Computed values

| Crystal | Space group | Case | Functional | r2SCAN-calculated adsorption energy E_ads for CO [eV] |
|---|---|---|---|---|
| Ca2NiAu | Amm2 | (001) surface | DFT (r2SCAN) | -2.13 |
| As8Ca3Fe8La | #16 | (001) facet | DFT (r2SCAN) | -0.57 |